Calculated properties

Within MACE-MPA-0 (machine-learned potential), VCd12 (space group Im-3) is found to have a heat of formation of 0.08 eV atom⁻¹.